| Formula | Symmetry | Case | Functional | Remark | Result |
|---|---|---|---|---|---|
| alpha-quartz silicon dioxide | P3₂21 | Ga(Si)–Hᵢ, charge 0, C1 symmetry | RPBE at r2SCAN's lattice | - | H-O bond distance at the defect site 0.984 Å; H···O distance from the defect H atom to the nearest acceptor it points toward 2.152 Å |
| InGaZnO₄ (IGZO) | P2/m | Zn(Ga)–Hᵢ, Ga and Zn ordered in rows, charge +1, spin 1/2, about C1 symmetry, nucleus: O with 1 Zn at 1.97 Å and 3 In at 2.17 to 2.19 Å, 2.88 Å from the atom with the most spin | HSE | - | smallest-magnitude principal value of the ¹⁷O hyperfine tensor 3.52 MHz; intermediate-magnitude principal value of the ¹⁷O hyperfine tensor 3.64 MHz; oxygen-17 hyperfine interaction tensor eigenvalue farthest from zero -23.1 MHz; core-polarization contribution to the ¹⁷O isotropic hyperfine coupling constant 7.59 MHz |
| interstitial O at the asymmetric 53° grain boundary (12 -10 -2 3)/(-4 -6 10 13) in hcp Ru | - | site ranked 30 of 161 from the most stable by a learned potential, 0.77 solute atoms per nm² | r²SCAN | not checked against measurements | ΔE_seg (reference: solute at its most stable site in bulk Ru, negative = favourable) -1.75 eV |